compound & symmetry & functional & mass density [g/cm^3] & energy relative to the most stable decomposition products [meV per atom] & atomisation energy per atom [eV atom⁻¹] \\
\hline
Be2 Cd3 O5 & #14 & DFT-r2SCAN & 6.76 & 33 & 4.41 \\
Ge1 N3 P1 Sr1 & #82 & DFT-r2SCAN & 3.85 & 211 & 4.57 \\